First-principles data

Calculations on Pd2Cu3 [C2/m] with EAM (force field) yield a lowest optical phonon at the zone centre (negative if imaginary) of 124.3 cm⁻¹.